{"formula": "Cd4HgS4Se", "sg": "Imm2", "xc": "DFT (PBEsol)", "remark": "without LO-TO splitting", "ω_max(Γ) [1/cm]": 281}